DFT results

At the DFT-r2SCAN level, BN in Fmm2 (remark: doubtful: it includes the strain energy of another functional's geometry) shows an energy relative to the P63/mmc phase of -0.22 meV atom⁻¹.